Compound, Symmetry, Case, Theory, Remark, γ_surf [J/m2]
monoclinic KHO, "P21/c, #14", "(010) facet, 5.9 Å film", HSE06, -, 0.33
Hf4CoP, P4/mcc, "(101) surface, 4.0 Å film", PBEsol, -, 2.01
PdAuAg, C2, "(100) surface, 9.2 Å film", PET-MAD-S 1.6 (machine-learned potential), -, 1.08
rhombohedral SrBaCl4, "R-3m, #166", "(11-20) facet, 10.0 Å film", MACE-MPA-0 (machine-learned potential), -, 0.23
tetragonal Al3Ti2, "P4/m, #83", "(110) facet, 17.7 Å film", HSEsol, doubtful: it includes the strain energy of another functional's geometry, 2.56
CoNi2Au3Sn6, C2/m, "(100) surface, 6.3 Å film", r2SCAN, -, 1.16
monoclinic Sn3AuSb, "P21/c, #14", "(010) facet, 8.9 Å film", HSE06, doubtful: it includes the strain energy of another functional's geometry, 0.39
trigonal Mg5CaP4, "P-3m1, #164", "(11-20) facet, 6.3 Å film", PBEsol, -, 1.02
orthorhombic RhMg2Sr, "Cmcm, #63", "(001) facet, 4.0 Å film", PBEsol, -, 0.82
Ni2AgSi, P4/mmm, "(110) surface, 7.7 Å film", LDA, doubtful: it includes the strain energy of another functional's geometry, 1.74
Zr2NiGe2, C2/m, "(001) surface, 8.5 Å film", PBEsol, -, 1.94
monoclinic NbHf2VC4, "C2/m, #12", "(010) facet, 7.9 Å film", MACE-MPA-0 (machine-learned potential), -, 2.72
TaRu3Al2, P4/mmm, "(110) surface, 6.5 Å film", mBEEF, doubtful: it includes the strain energy of another functional's geometry, 2.67
monoclinic Al3Ni2Ru3Ti2, "C2/m, #12", "(110) facet, 8.0 Å film", PBEsol, -, 2.50
tetragonal GaBaSbF, "P4/nmm, #129", "(101) facet, 8.3 Å film", optB86b-vdW, doubtful: it includes the strain energy of another functional's geometry, 0.47
monoclinic Mo3Ta, "C2/m, #12", "(100) facet, 7.9 Å film", PBEsol, -, 3.67
cubic Ga12Mn, "Im-3, #204", "(001) facet, 3.7 Å film", PBEsol, -, 0.81
orthorhombic AgMo6, "Fmmm, #69", "(010) facet, 8.8 Å film", BEEF-vdW, doubtful: it includes the strain energy of another functional's geometry, 2.43
CaAu2In, P63/mmc, "(10-10) surface, 8.1 Å film", r²SCAN+SOC, doubtful: it includes the strain energy of another functional's geometry, 1.05
rhombohedral PtFe3, "R-3m, #166", "(0001) facet, 4.3 Å film", MEAM (force field), -, 2.80
hexagonal Cu2Nb, "P63/mmc, #194", "(10-10) facet, 8.4 Å film", PBEsol, -, 2.18
monoclinic CdK2SbH, "P21/m, #11", "(100) facet, 21.2 Å film", r2SCAN, -, 0.17
monoclinic K2SbBr5, "C2, #5", "(001) facet, 15.7 Å film", HSE06, doubtful: it includes the strain energy of another functional's geometry, 0.06
Sn5S6, C2/m, "(010) surface, 5.6 Å film", r2SCAN, -, 0.67